[r2SCAN+D3(BJ)] Ca2Li2HfSe5 (calcium lithium hafnium selenide) (C2/m, no. 12): hole mass (harmonic mean over directions) = 0.427 m_e
[optPBE-vdW] Mg-Ca compound Mg3Ca (I4/mmm, no. 139): density of states within about 0.2 eV of the Fermi level = 0.628 states/eV per atom
[HISS] Sn2PbSi (C2): volume = 31 Å³/atom
[hybrid DFT (HSE06)] Co7Cu (Fm-3m): net moment = 1.8 μB/atom
[HSE06+BSE] magnesium aluminate (MgAl2O4) (Cmcm, no. 63), under uniaxial strain of +0.75% in the [100] direction: refractive index at 589 nm with excitons = 1.805; vs experimental value: unstrained MgAl2O4 (spinel, Fd-3m): refractive index = 1.719 (at 589 nm, artificial)
[evGW0@r2SCAN] Na3PS3 (R3m, no. 160): calculated band gap = 4.4 eV
[DFT-PBEsol] AgAuCuVTe4 (P222, no. 16) (remark: doubtful): mean electronic relative permittivity = 11.72, long-wavelength refractive index (mean over directions) = 3.424
[DFT (LDA)] Ga3AlPAs3 (P3m1, no. 156), +2% (0001) biaxial strain: calculated band gap = 0.4 eV
[optB86b-vdW] V-Pt compound V2Pt3 (I4/mmm, no. 139): energy of formation = -0.6 eV/atom
[DFT (r2SCAN)] Pd-Au-Ag-Sn compound PdAuAgSn2 (P3m1, no. 156): energy of formation = -0.1 eV/atom
[DFT (r2SCAN)] ordered Mg0.5Cd1.5Pd (P6/mmm, no. 191), cell parameters taken from MgPd2Zn3: density of states within about 0.2 eV of the Fermi level = 0.313 states/eV per atom
[DFT-PBEsol] BeAg2SnSe4 (beryllium silver tin selenide) (I-4, no. 82): bulk modulus = 60 GPa